First-principles data

When Li2C5O5·2H2O in C2/c, #15 is calculated with r2SCAN+rVV10, the elastic stiffness constant C44 is 4.3 GPa, the elastic stiffness constant C55 is 5.7 GPa, the elastic stiffness constant C66 is 18.5 GPa, the elastic stiffness constant C15 is 12.3 GPa, the elastic stiffness constant C25 is 7.6 GPa and the elastic stiffness constant C35 is -2.1 GPa.